r²SCAN-D4/SMD//B3LYP-D4 run on aqueous oxidation of the Si-P bond of SiH2(OH)-PH2 (a cluster model of phosphorus-doped silicon) by H2SO5, 3 explicit H2O added, c(etchant) = 1 mol/L, etchant parts already associated, alternative path other than the lowest, multistep oxidation (remark: this method missed its lab check) finished: maximum Gibbs energy rise from the reactants or any minimum to a later transition state at 25 °C = 43.3 kJ mol⁻¹
RPBE//rev-vdW-DF2 run on surface reaction N2H4* → NH2NH* + H* over Rh(211) in the presence of 1.7 adsorbed acac groups per nm², 1.78 nm² cell, acac: acetylacetonate finished: transition-state energy relative to the adsorbed reactant = 0.92 eV, activation barrier for the back reaction starting from separately adsorbed products = 1.01 eV
HISS + transition-state theory with a kT/h prefactor run on Si dangling bond backed by two C and one O near the interface of SiO2 on the (001) face of 3C-SiC, 0.8 Å into the 3C-SiC from interface 1, total charge +1, reaction: Si-H + H in a bond of the channel → bare Si + H2 (remark: one path at one site in one model; the bonds that change differ from those named; an end point may not be fully relaxed; more than one step, with one saddle converged; the same calculation in HSE06 missed its lab check) finished: log10 kf (kf in s⁻¹, ZPE-corrected) at 125 °C = -7.4, log10 kf (kf in s⁻¹, ZPE-corrected) at 400 °C = 1.1, log10(k_rev/s⁻¹) with zero-point energy correction at 125 °C = -4.7, log10(k_rev/s⁻¹) with zero-point energy correction at 400 °C = 2.7
transition-state theory on RPBE with r²SCAN+rVV10's prefactor run on a single Sb adatom on Au(100) (remark: the same calculation in r2SCAN+rVV10 missed its lab check on barriers) finished: Γ_hop per path in the easiest direction at 25 °C = 0.0084 s⁻¹, Γ_hop per path in the easiest direction at 100 °C = 6.7 s⁻¹, Γ_hop per path in the easiest direction at 250 °C = 13000 s⁻¹, Γ_hop per path in the easiest direction at 400 °C = 910000 s⁻¹
r2SCAN run on zincite (zinc monoxide), Ir(Zn), lowest formation energy configuration for each q (remark: not checked against measurements) finished: defect relaxation volume in charge state +3 at EF = E_VBM = 17.8 Å3, V_rel (q = +3, EF = CBM) = 22.7 Å3, slope of defect formation energy vs. (001) biaxial tensile strain, charge state +3, Fermi level at VBM = -245 meV/%, formation energy change per unit tensile strain under [100] uniaxial stress, q = +3, EF at the valence band maximum = -65 meV/%
HSE06 run on extra hydrogen atom in an interstitial position near the boundary between HfO2/SiO2 and the (001) face of Si0.75Ge0.25 strained to match silicon, 0.6 Å into the Si0.75Ge0.25 from interface 1, the upper (001) face of Si0.75Ge0.25 against SiO2, bonded to 2 Si at charge +1, bonded to 1 Si at charge -1 (remark: one site in one model; a metastable level; its rebonding leaves an atom further out short of a bond; this method missed its lab check) finished: (0/-1) charge transition level above the VBM of Si0.75Ge0.25 = 0.26 eV, Ec − E(0/-1), Si0.75Ge0.25 = 0.65 eV, Et − Ev (0/-1), a-SiO2 = 4.48 eV, separation between the amorphous SiO2 conduction-band edge and the 0/-1 trap level, EC − Et = 2.99 eV, Et − Ev (0/-1), a-HfO2 = 3.72 eV, separation between the amorphous HfO2 conduction-band edge and the 0/-1 trap level, EC − Et = 1.83 eV
r²SCAN+rVV10 run on hydroxylated (101) face of α-cristobalite SiO2 with 4.9 OH nm⁻² present as single silanols, band of the bend of CH bonded to two C and Hf (mixed with the Si-O stretch of OH bonded to Si; the 5th highest in wavenumber of 6 such; 5 modes per cell) at the reacting site after the step O-H* + HfCp2Cl2 → O-Hf(C5H5)2Cl* + HCl, 1.6 nm² per periodic cell (remark: such values missed their lab check in r2SCAN+rVV10; the product may have lower forms) finished: intensity-weighted mean harmonic frequency = 937 cm^-1
RPBE//rev-vdW-DF2 run on dissociation of adsorbed Ir(C2H4) into Ir* and C2H4* on Ir(100) (remark: this method puts whole depositions too far uphill) finished: reaction energy relative to isolated adsorbed species, without coadsorbate interactions = 0.52 eV
r²SCAN ΔSCF on r²SCAN+rVV10 geometries run on bare (010) β-Ga2O3, C atom (bonded to H, 2 C and Hf) of intact adsorbed HfCp(NMe2)3, coverage 0.73 × 10¹⁴ cm⁻² (remark: not checked against measurements; the surface is metastable, as it has a lower form; partly dissociated, with a bond stretched by over 18%; a bond of the surface opens) finished: carbon 1s core-electron binding energy shift (ΔCEBE) relative to C bonded to H, 2 C and Hf in tris(dimethylamino)cyclopentadienyl hafnium vapor = -0.59 eV, initial-state part of the C 1s shift (relative to C bonded to H, 2 C and Hf in gaseous HfCp(NMe2)3) = 0.29 eV, screening contribution to the C 1s CLS vs. C bonded to H, 2 C and Hf in gas-phase CpHf(NMe2)3 = -0.88 eV
HSE06 on r²SCAN geometries run on InSb (F-43m) with Y on 3.12% of the In sites (4.5×10²⁰ cm⁻³), periodic array of neutral dopants, at the undoped r2SCAN+rVV10 lattice, no spin-orbit coupling (remark: not checked against measurements) finished: number of itinerant carriers in the host bands per dopant = 0.00, calculated bandgap of the undoped material = 0.317 eV, calculated lowest unoccupied minus highest occupied band energy in the doped supercell over the k-point set = 0.461 eV
r2SCAN run on RhAl (rhodium aluminide) (Pm-3m), Pd diffusing by the vacancy mechanism, on the Rh sublattice, in a pair with one Rh vacancy finished: Bader charge on Pd in the most stable configuration = -2.06 e, Pd magnetic moment in the lowest-energy configuration = 0 Bohr magnetons, defect-induced volume change upon relaxation, lowest-energy state = -2.2 Å3, closest Pd-Al contact in the lowest-energy structure = 2.59 Å, closest Pd-Rh contact in the lowest-energy structure = 2.95 Å
rev-vdW-DF2 run on CHOH(ads) → COH(ads) + H(ads) on RuAl(110) with mixed Al/Ru termination (remark: not checked against measurements) finished: reaction energy relative to isolated adsorbed species, without coadsorbate interactions = -0.70 eV
rev-vdW-DF2 run on the reaction dmap* → CH3N(CH2)CH2CH(CH3)O* + H* on Al/Cu-terminated θ-CuAl2(101), dmap: 1-dimethylamino-2-propoxide finished: C-H separation at the saddle point for the dissociating bond = 1.64 Å, imaginary frequency of the transition state (magnitude, rigid slab) = 1105 cm^-1, transition-state net Bader charge of the adsorbate = -1.46 e, zero-point energy correction to the forward activation energy = -0.19 eV
HSE06 ΔSCF on r²SCAN+rVV10 geometries run on amorphous InGaZnO4 with 6.9 OH groups/nm², N atom (bonded to H, C and Si) of intact adsorbed SiH2(NHtBu)2, coverage 0.43 × 10¹⁴ cm⁻² (remark: its lab check passed, but had no case like this; one small patch, and a learned potential made the glass; the surface is metastable, as it has a lower form; a bond of the surface opens) finished: N 1s BE (vs. E_vac of the adsorbate-free surface, one-point calibration to experiment) = 402.48 eV
transition-state theory on RPBE with PBEsol's prefactor run on a single Co adatom on Mo(110) with Cr in a quarter of its top layer (remark: not checked against measurements; functionals disagree on its spin; the added element's arrangement is assumed; the prefactor is assumed, and may be tenfold off) finished: exchange frequency per pathway with a surface atom at 25 °C = 2.1e-12 s⁻¹, exchange frequency per pathway with a surface atom at 100 °C = 1.4e-07 s⁻¹, exchange frequency per pathway with a surface atom at 250 °C = 0.045 s⁻¹, exchange frequency per pathway with a surface atom at 400 °C = 51 s⁻¹
PBEsol on HSE06 geometries run on baddeleyite-type hafnium(IV) oxide, Ir(Hf), q = 0, S = 1/2, approximately C1 symmetry finished: total spin population on the Hf atoms = 0.03 electrons, total spin population on the Ir atoms = 0.66 electrons, total spin population on the O atoms = 0.32 electrons
rev-vdW-DF2 run on the reaction TaHCp2(NH)* → TaCp2(NH)* + H* on N-terminated ε-TaN(10-11) (remark: this method missed its lab check) finished: transition-state energy relative to the adsorbed reactant = 0.14 eV
HSE06 at r²SCAN's lattice run on cubic Y2O3 (Ia-3), Al on Y's site, charge -1, C1 but nearly C2 symmetry finished: average Al–O bond length over 4 bonds to the defect Al = 1.863 Å
ωB97M-V/SMD//B3LYP-D4 with 12 explicit outer waters run on [MoO2(C3H2O4)(C3H3O4)(OH)]2− in water, octahedral, singlet, ligand bound by 3 carboxyl O, protonated at carboxyl O; ligand, in any protonation state: malonate finished: total intrinsic atomic orbital (IAO) charge on the outer waters = -0.43 e
r²SCAN+rVV10 run on amorphous phase of Zr2Al2O7, reaction Al-O + HCl → Al-Cl + H-O of one molecule with one Al-O bond, after reaction, typical Al–O bond of 2.08 Å (attacked Al: 5 O, leaving O: 2 Al, 2 Zr at 91°, 94°, 109° to the bond) (remark: a learned potential made the glass; other bonds change too; the molecule falls apart with no barrier) finished: Bader charge on Al at the site of attack = 2.47 e, net Bader charge on the departing O = -1.41 e, Bader effective charge of the Cl atom originating from the molecule = -0.81 e, Bader charge of the transferred hydrogen = 0.61 e
r2SCAN run on germanium-doped AlP (F-43m) with a dopant concentration of 7.6×10²⁰ atoms/cm³ (3.12% of the phosphorus replaced), regular array of uncharged dopant atoms, r2SCAN-optimized cell of the undoped host, site point group -43m (remark: not checked against measurements; another form is close in energy, and other methods may prefer it) finished: calculated strain-only band gap change ΔEg on doping = 0.010 eV
r2SCAN run on Al_Si substitution in amorphous HfO2 and amorphous SiO2 stacked between TiN(001) electrodes with 1.7 more O atoms per nm², 9.9 Å from the electrode's outer plane at interface 2 (with the amorphous SiO2) and 0.9 Å from the boundary between the oxides, in the amorphous SiO2, at a site bonded to 4 O, 8.6×10¹³ per cm² (remark: one site in one model; includes a wider rearrangement of the stack; a lone defect's would differ; not checked against measurements) finished: formation energy at the electrode's Fermi level (against fcc Al and Si) = -2.14 eV
PBEsol run on clean Si(001)-2×1, band of the rock of SiH2 bonded to Cl and Ge (one mode per cell) at the reacting site after the step SiH3Cl(g) → SiH2Cl* + H* (at the two atoms of one dimer (bare Si and bare Ge)), 2.4 nm² cell (remark: the product may have lower forms) finished: harmonic wavenumber = 444 cm^-1
optB86b-vdW on r²SCAN geometries run on MoP (P-6m2), Fe migration by the vacancy mechanism, on P's site, paired with a vacancy of P, rich limits set by the pure elements or spontaneous vacancies, ignoring other compounds (remark: the same calculation in r2SCAN missed its lab check; an upper bound; diffusion in real samples may be far faster) finished: Ea for diffusion, equilibrium cv, Mo-rich = 3.57 eV, Ea for diffusion, equilibrium cv, P-rich = 4.94 eV
transition-state theory on HSE06-D3(BJ)//r²SCAN+rVV10 run on β-Si3N4(0001) with 6.0 × 10¹⁴ F/cm² and 6.0 × 10¹⁴ NH/cm², etch step (*N)SiF3 + H(g) → *N• + SiHF3(g) (H• breaking the last Si-N back bond, from the Si side; once the site has reacted with 2 HF), A_cell = 1.50 nm² (remark: this method missed its lab check on barriers; a lower path may exist; semilocal DFT tends to lower or remove radicals' barriers) finished: log₁₀[r(1 Torr, 25 °C)/s⁻¹] for reaction from the gas phase (r per free site) = -12.7, log₁₀[r(1 Torr, 250 °C)/s⁻¹] for reaction from the gas phase (r per free site) = -5.2, log₁₀[r(1 Torr, 600 °C)/s⁻¹] for reaction from the gas phase (r per free site) = -1.3
r²SCAN-D4/SMD//B3LYP-D4 run on aqueous SiH(GeH3)2-OH + HF reaction (Si–O cleavage, SiGe cluster model), associative attack at 1 molar etchant, with 3 more water molecules included explicitly (remark: this method missed its lab check) finished: reactant-complex free energy at 25 °C, referenced to the free reactants = 14.5 kJ mol⁻¹, ΔG(separated reactants → TS1) for Si-F formation with 2 H transfers at 25 °C = 49.4 kJ mol⁻¹, G_rel of the intermediate (adduct, 25 °C, separated reactants as reference) = 46.1 kJ mol⁻¹, Gibbs free energy of TS2 (Si–O bond cleavage with 2 H transfers) relative to the separated reactants at 25 °C = 49.9 kJ mol⁻¹, Gibbs free energy change from the separated reactants to the product complex at 25 °C = 15.2 kJ mol⁻¹
r2SCAN run on one additional F atom incorporated in an amorphous Ta50N32O18 matrix, in equilibrium with ideal F2(g), most favorable site 50% filled, mean across cells (remark: not checked against measurements; a site's energy may be too low, if the glass itself settled; a cell of the glass isn't fully settled; a most stable site has a host atom moved to another place, and a lower one may have been missed; a learned potential made the glass) finished: log₁₀ P (gas pressure P in bar) at 25 °C = -143.1, log₁₀ P (gas pressure P in bar) at 100 °C = -112.6, log₁₀ P (gas pressure P in bar) at 400 °C = -58.6
r2SCAN run on amorphous In-Ga oxide (In:Ga = 1:2), O atom (neighbours Ga at 1.87 Å (which has 4 O), In at 2.06 Å (7 O), In at 2.18 Å (6 O); 3.84 Å from the defect) at an O vacancy (charge 0; the missing O was bonded to 1 In and 2 Ga; nearest metals Ga at 1.5 Å, In at 1.5 Å, Ga at 2.5 Å, Ga at 3.3 Å and In at 3.4 Å) (remark: such values missed their lab check; a learned potential made the glass) finished: NQCC C_Q for ¹⁷O = 3.18 MHz, quadrupolar asymmetry = 0.60
r2SCAN run on Mo3Si (trimolybdenum silicide) (Pm-3n), Ti diffusing by the vacancy mechanism, on the Mo sublattice, in a pair with one Mo vacancy (remark: this method missed its lab check) finished: extrinsic diffusion activation energy (fixed vacancy concentration) = 3.29 eV
LDA run on SnSSe (Se-Sn-S from the bottom) on HfSe2 bilayer sliding from AbC AbC to AbC BcA stacking, anion positions in capital letters, lowest plane first, strained to remove the lattice mismatch (remark: not checked against measurements) finished: maximum lateral shear stress between the layers, starting from AbC AbC stacking = 472 MPa
LAK on r²SCAN geometries run on amorphous InGaZnO_x (In/Ga/Zn molar ratio 1/2/1), Ga atom (bonded to 5 O; 2.51 Å from the defect) at interstitial H (charge -1; as a hydroxyl; nearest metals Ga at 2.2 Å, Zn at 2.4 Å, Zn at 2.5 Å, Ga at 2.5 Å and Zn at 2.6 Å) (remark: such values missed their lab check; a learned potential made the glass; metals trap two of the electrons, and in HSE06 such forms are almost never as stable as charge +1; includes a lasting rearrangement of the glass) finished: gallium-71 quadrupolar coupling C_Q = 9.3 MHz
PBEsol run on Hf0.75Zr0.25O2:Ba (Pca2₁, 6.25% cation-site substitution, 3.12% of O sites vacant for charge balance), cell and ions relaxed to zero stress, single Hf23Zr7Ba2O62 SQS cell (remark: not checked against measurements) finished: lattice parameter a = 5.280 Å, unit-cell dimension along the b axis = 5.024 Å, c lattice parameter = 5.108 Å